Calculations on Sr_Hf at the 180° domain wall on (100) in polar orthorhombic HfO2 (space group Pca2_1) (with the tetragonal pattern reversed and the polar layers in register, charge -2, defect at (0, 0, 0) of the non-polar parent's cell, one defect per 51 Å² of wall) with r2SCAN+rVV10 (remark: not checked against measurements; uncorrected for its images' field, which can attract the wall) yield a binding energy to the wall (positive if they attract) of 0.332 eV and a size of its energy difference between the two domains of 0.004 eV.

Calculations on solid-phase Rh(acac)3 (acac = acetylacetonate) (hypothetical P21/c molecular crystal with 4 formula units in the primitive cell, packing taken from the Cr analog) with r2SCAN-D4//rev-vdW-DF2 (remark: the same calculation in rev-vdW-DF2 missed its lab check on differences between like compounds) yield a static sublimation energy (no vibrations) of 140.1 kJ/mol, a sublimation enthalpy at 298 K of 133.3 kJ/mol and a D4 dispersion part of the static sublimation energy of 83.8 kJ/mol.

Calculations on the reaction HfCp2Cl2 → Hf(C5H5)2Cl* + Cl* (HfCp2Cl2 = dichlorobis(cyclopentadienyl)hafnium) on clean TiN(100) (1.16 nm² periodic slab model) with rev-vdW-DF2//r2SCAN+rVV10 (remark: not checked against measurements) yield a reaction energy (from the separated reactants to the adsorbed products) of -0.68 eV.

With PBEsol, we obtain for Y-doped polar orthorhombic HfO2 (Pca2₁) with Y on 6.25% of cation sites and charge-compensating vacancies on 1.56% of O sites (ε_biax = -1%, (001) film, one Hf30Y2O63 SQS, monodomain, axes: 1 long, 3 along P (P = 0 in fluorite)) (remark: not checked against measurements) a piezoelectric constant e33 of -1.00 C/m², a piezoelectric constant e31 of -0.93 C/m², a piezoelectric constant e32 of -1.32 C/m², a piezoelectric constant e15 of -0.07 C/m² and a piezoelectric constant e24 of 0.72 C/m².

Calculations on an adatom of K on free-standing monolayer 2H-WS2 with rev-vdW-DF2 (remark: a shallow level, mostly set by the cell's size; depends on the cell's size; such values missed their lab check) yield a transition level above valence band (+1/0) of 1.50 eV, a transition level below conduction band (+1/0) of 0.37 eV and a transition level relative to the vacuum level (+1/0) of -4.43 eV.

Calculations on the gas-phase dissociative ionization e⁻ + NHtBu → NtBu + H⁺ + 2 e⁻ (parent molecule: tert-butylaminyl radical) with B2GP-PLYP-D3(BJ)//ωB97X-D3(BJ) (remark: not checked against measurements) yield a thermochemical threshold energy at 0 K of 17.15 eV.

With r2SCAN with semicore states, we obtain for an In atom (bonded to 5 O at 2.03 to 2.41 Å) in amorphous indium gallium oxide with an atomic In:Ga ratio of 1:1 (quenched structure 3, no defects) (remark: such values missed their lab check, which had only other elements; a learned potential made the glass) a quadrupole coupling C_Q of ¹¹⁵In of -335 MHz.

With RPBE//rev-vdW-DF2, we obtain for the surface reaction CH3NC(CH3)NCH_ads → CH3NC(CH3)NC_ads + H_ads on RhAl(110), Al/Rh termination an activation barrier from the adsorbed reactant of 0.74 eV.